Simulation summary

formula & space group & theory & result \\
\hline
monoclinic YbCaI$_{4}$ & P2/m & r2SCAN+rVV10 & energy above hull 2 meV/atom; cohesive energy 3.51 eV/atom; density 5.00 g/cm³; formation energy with spin-orbit coupling -1.756 eV/atom \\
monoclinic Sn$_{2}$NiF$_{6}$ & C2/c & r2SCAN+U & energy above hull 81 meV/atom; density 4.74 g/cm³; formation energy with spin-orbit coupling -2.294 eV/atom \\